DFT results

At the r²SCAN+rVV10 level, monoclinic Hf2S2SeTe in No. 6 (remark: doubtful: the gap is so narrow that the bands may be inverted) shows a direction-averaged hole mass mh (harmonic mean) of 0.310 m_0.
At the HSE06 level, rhombohedral sodium silver thallium fluoride (Na2AgTlF6) in No. 146 (remark: doubtful) shows a direction-averaged hole mass mh (harmonic mean) of 5.461 m_0.
At the r²SCAN+D3(BJ) level, orthorhombic CI2Se4 in No. 33 (remark: doubtful: it relaxed to a cell whose proportions differ from the given one's by over 8%) shows a direction-averaged hole mass mh (harmonic mean) of 2.165 m_0.
At the vdW-DF-cx level, monoclinic C26H16Te2 in No. 13 shows a direction-averaged hole mass mh (harmonic mean) of 2.319 m_0.
At the mTASK level, monoclinic magnesium tungsten nitride (Mg3WN4) in No. 12 (+0.5% biaxial strain in the (001) plane) shows a direction-averaged hole mass mh (harmonic mean) of 0.844 m_0.
At the r²SCAN+D4 level, rhombohedral CS14 in No. 166 (at 6 GPa) shows a direction-averaged hole mass mh (harmonic mean) of 1.633 m_0.
According to PBEsol, orthorhombic potassium gold germanide (K3AuGe4) in No. 59 has a direction-averaged hole mass mh (harmonic mean) of 0.496 m_0.
At the r2SCAN level, corundum-type indium sulfide (+1% uniaxial strain along [11-20]) shows a direction-averaged hole mass mh (harmonic mean) of 0.708 m_0, an E(ε) − E(0) of 0.579 meV/atom and a longitudinal stress in uniaxial tension (+) or compression (−) of 0.835 GPa.
According to rVV10, monoclinic C2H4P4 in No. 9 (at 1.5 GPa) has a direction-averaged hole mass mh (harmonic mean) of 0.683 m_0.
According to r2SCAN, orthorhombic scandium(III) sulfide (Sc2S3) in No. 70 (+1.6% uniaxial strain along [001], other dimensions held) has a direction-averaged hole mass mh (harmonic mean) of 0.541 m_0, an E(ε) − E(0) of 2.158 meV/atom and a longitudinal stress in uniaxial tension (+) or compression (−) of 1.989 GPa.
At the r2SCAN level, monoclinic cesium potassium silver antimonide (Cs3KAg2Sb2) in No. 6 shows a direction-averaged hole mass mh (harmonic mean) of 1.829 m_0, a Voigt–Reuss–Hill shear modulus of 6.20 GPa, a VRH-averaged elastic modulus E of 16.47 GPa, a Poisson's ratio (Voigt–Reuss–Hill average) of 0.328 and an isotropic aggregate VP of 2.299 km s⁻¹.
At the HSE06+D3(BJ) level, monoclinic C4H21NO6 in No. 11 (at 0.5 GPa) (remark: doubtful) shows a direction-averaged hole mass mh (harmonic mean) of 4.569 m_0.
At the HSE06 level, orthorhombic magnesium scandium oxide (MgSc2O4) in No. 64 (on the lattice of MgLu2O4) (remark: doubtful) shows a direction-averaged hole mass mh (harmonic mean) of 1.164 m_0.
According to r2SCAN, monoclinic ordered Sn0.25Si0.75Te2 in No. 5 has a direction-averaged hole mass mh (harmonic mean) of 0.462 m_0.
According to rVV10, C22H32S4 in P-1 has a direction-averaged hole mass mh (harmonic mean) of 1.923 m_0, a Voigt–Reuss–Hill shear modulus of 4.47 GPa, a VRH-averaged elastic modulus E of 12.16 GPa and a Poisson's ratio (Voigt–Reuss–Hill average) of 0.359.
At the PBEsol level, GaVO4 in P1 shows a direction-averaged hole mass mh (harmonic mean) of 4.075 m_0.
According to rVV10, triclinic C30H12O4 in No. 2 (at 4 GPa) has a direction-averaged hole mass mh (harmonic mean) of 1.165 m_0.
At the r²SCAN+D3(BJ) level, monoclinic C8H4I2O2 in No. 15 (remark: doubtful) shows a direction-averaged hole mass mh (harmonic mean) of 4.607 m_0.
At the TASK level, cubic methane (CH4) in No. 217 (at 1 GPa) (remark: doubtful) shows a direction-averaged hole mass mh (harmonic mean) of 1.861 m_0.
At the r2SCAN level, CaMgTi4O10 in Amm2 (-0.5% uniaxial strain along [001]) shows a direction-averaged hole mass mh (harmonic mean) of 2.442 m_0, an E(ε) − E(0) of 0.111 meV/atom and a longitudinal stress in uniaxial tension (+) or compression (−) of -0.515 GPa.
At the LDA level, triclinic Rh4BiP3S4 in No. 1 (P1 order with 42% unlike pairs) shows a direction-averaged hole mass mh (harmonic mean) of 0.446 m_0.
According to SCAN+rVV10, Zr3Si2GeN8 in Cm (at 10 GPa) has a direction-averaged hole mass mh (harmonic mean) of 0.795 m_0.
At the LDA level, trigonal cesium yttrium scandium selenide (Cs2YScSe4) in No. 164 shows a direction-averaged hole mass mh (harmonic mean) of 0.506 m_0.
According to r²SCAN+rVV10, orthorhombic Al4InP2Sb3 in No. 44 has a direction-averaged hole mass mh (harmonic mean) of 0.231 m_0.
According to rev-vdW-DF2, Ge2O3H2 in R-3 has a direction-averaged hole mass mh (harmonic mean) of 2.685 m_0 and a median optical transition energy of 9.423 eV.
At the HLE17 level, monoclinic ScB3N4 in No. 8 shows a direction-averaged hole mass mh (harmonic mean) of 0.894 m_0.
At the HISS level, rhombohedral C3H12AlN in No. 160 (at 2 GPa) (remark: doubtful) shows a direction-averaged hole mass mh (harmonic mean) of 3.009 m_0.
At the rev-vdW-DF2 level, monoclinic sulfur (S) in No. 14 (at 4 GPa) (remark: doubtful) shows a direction-averaged hole mass mh (harmonic mean) of 1.136 m_0.
At the PBEsol level, Ba3InO4F in I4/mcm (remark: doubtful) shows a direction-averaged hole mass mh (harmonic mean) of 2.311 m_0.
At the WC level, cubic lead aluminum tantalum oxide (Pb2AlTaO6) in No. 225 shows a direction-averaged hole mass mh (harmonic mean) of 0.429 m_0.
At the AM05 level, monoclinic ordered Ga0.5Al0.5N in No. 8 (+0.75% biaxial strain in the (100) plane) shows a direction-averaged hole mass mh (harmonic mean) of 0.554 m_0.
According to MGGAC, double perovskite Sr2CoNbO6 in No. 225 (remark: doubtful) has a direction-averaged hole mass mh (harmonic mean) of 3.270 m_0.